Computed values

Compound  Symmetry  System  Functional  Remark  Result
(2×1) Si₀.₅Ge₀.₅(100) with one chlorine atom chemisorbed on each atom of the surface dimers  -  etch step (*Ge)(*Si)(*SiCl)GeCl + H(g) → (*Ge)(*SiCl)GeHCl + *Si• (H• breaking the Ge-Si back bond, from the Ge side), at a site with one Ge that starts bonded to Cl at 2.16, Si at 2.41, Si at 2.47 and Ge at 2.44 Å, whose 2.41 Å bond breaks, 1.22 nm² cell  RPBE//r²SCAN+rVV10  not checked against measurements; one random arrangement of the alloy; other bonds change too  E(product) − E(separated reactants) -0.76 eV
regular Hf atom (as a self-trapping site) near the interface of HfO2/SiO2 on Si(110)  -  d = 0.5 Å into a-SiO₂ from the second SiO₂–HfO₂ interface (#3), 5 O nearest neighbours  r2SCAN  one site in one model; shallow levels aren't counted  charge state of lowest formation energy over the whole Si band gap 0.00 e
copper (Cu)  Fm3̄m  under (001)[110] shear, all other stress components relaxed  r2SCAN  past the first instability in r2SCAN  true (Cauchy) shear stress when sheared by 14% 9.27 GPa
Ga₂O₃ in the amorphous phase  -  O atom (bonded to 3 Ga at 1.83 to 1.91 Å) (the 2nd highest in coupling of 5 such), defect-free, melt-quenched sample 5  HSE06 on r²SCAN geometries  such values missed their lab check; a learned potential made the glass  ¹⁷O NMR quadrupolar coupling parameter C_Q 6.42 MHz
germanium-I  -  Ge vacancy neighboring a substitutional S atom (VGe–SGe), ground-state structure at each charge state q  r2SCAN  the spin is unsure  V_rel (q = 0) -15.3 Å³; formation energy sensitivity to equibiaxial tensile strain in the (001) plane for the defect with charge 0, ∂E_form/∂ε 89 meV/%; strain derivative of the defect formation energy for uniaxial stress along [110] (tensile strain positive), charge state 0, minimum over defect orientations 3 meV/%; dE_f/dε for uniaxial stress ∥ [110] (ε > 0 in tension, q = 0, max. over orientations) 85 meV/%
substrate-free HfO₂ film with a thickness of 6 cation layers, cut parallel to the (001) plane of the polar Pca21 crystal  -  c-polar, 1×2 cell, 2 OH⁻ on the +P face and 2 H⁺ on the −P face, 1 Ta-for-Hf and 1 N-for-O per 52 Å² cell, dopants in the surface cation layer at the −P end  r²SCAN+rVV10  not checked against measurements  mean bond-vector displacement upon doping in cation plane 1, counted from the positive polarization face 0.00 Å; mean bond-vector displacement upon doping in cation plane 2, counted from the positive polarization face 0.00 Å; mean bond-vector displacement upon doping in cation plane 3, counted from the positive polarization face 0.00 Å; mean bond-vector displacement upon doping in cation plane 4, counted from the positive polarization face 0.01 Å; mean bond-vector displacement upon doping in cation plane 5, counted from the positive polarization face 0.05 Å; mean bond-vector displacement upon doping in cation plane 6, counted from the positive polarization face 0.12 Å
zinc-blende indium(III) arsenide  F4̄3m  Co substitutional on In (CoIn), q = -1, 3 unpaired spins, without phonon-carrier scattering  HSE06 (partly with r²SCAN force constants) + T-matrix and Boltzmann transport  the same calculation in r2SCAN missed its lab check on dopants that give free carriers; the defect's scattering is probably a little low; leaves out scattering by the defect's spin or reorientation  lattice thermal conductivity at 300 K for a defect concentration of 1 × 10¹⁷ cm⁻³ 27.3 W m-1 K-1; κ_lat(300 K) at a defect concentration of 1×10¹⁸ cm⁻³ 27.2 W m-1 K-1; κ_lat(300 K) at a defect concentration of 1×10¹⁹ cm⁻³ 26.4 W m-1 K-1; lattice thermal conductivity at 300 K for a defect concentration of 1 × 10²⁰ cm⁻³ 21.5 W m-1 K-1; k_L (300 K, defect conc. 1e21 cm⁻³) 11.0 W m-1 K-1
R3m InGaZnO₄ with Y substituted for 6.25% of the Zn atoms (7.7×10²⁰ cm⁻³)  -  layered Ga/Zn ordering, periodically repeated neutral impurities, r2SCAN lattice of the pure host crystal, spin-orbit coupling not included  r2SCAN  the same calculation in HSE06 missed its lab check  c-axis electron conductivity mass of the pristine host under equivalent rigid-band n-type doping 0.395 m_0; Drude effective mass transverse to the c axis of the dopant-free host with the same number of electrons in rigid bands 0.389 m_0
H-terminated 4H-SiC(112̄0)  -  reaction Al(CH3)3(g) + H* → Al(CH3)2* + CH4(g) (exchange with a surface group; the two bonds swap partners) at a surface Si atom, 1.07 nm² supercell  transition-state theory on HSE06-D3(BJ)//r²SCAN+rVV10  not checked against measurements  base-10 logarithm of the forward reaction rate (s⁻¹ per vacant site) for the gaseous reactant at 1 Torr and 1100 °C -2.5; base-10 logarithm of the forward reaction rate (s⁻¹ per vacant site) for the gaseous reactant at 1 Torr and 1350 °C -1.8; base-10 logarithm of the forward reaction rate (s⁻¹ per vacant site) for the gaseous reactant at 1 Torr and 1600 °C -1.3; log_10 k(1100 °C) for barrier crossing by the adsorbed reactant (k in s⁻¹) 6.3; log_10 k(1350 °C) for barrier crossing by the adsorbed reactant (k in s⁻¹) 7.2; log_10 k(1600 °C) for barrier crossing by the adsorbed reactant (k in s⁻¹) 7.9
an adatom of Ge on free-standing monolayer 2H-MoSe2  -  -  r²SCAN+rVV10  not checked against measurements  formation energy when neutral (from diamond-structure Ge) 2.82 eV
ruthenium aluminide (RuAl)  Pm3̄m  vacancy-assisted Ir migration, substitutional on the Ru site, paired with V_Ru  r2SCAN  not checked against measurements  solute–vacancy binding energy (positive = attractive) 0.04 eV
GaN (wurtzite), Ca content 16.7% and Zr content 16.7% of cation sites  -  film orientation (0001), 0% biaxial strain, Ga₃₂Ca₈Zr₈N₄₈ simulation cell, one quasi-random structure  r²SCAN+rVV10  -  effective coordination number of Ga 3.9; d_mean(Ga), bond length 1.963 Å; effective coordination number of Ca 4.0; d_mean(Ca), bond length 2.289 Å; effective coordination number of Zr 4.0; d_mean(Zr), bond length 2.069 Å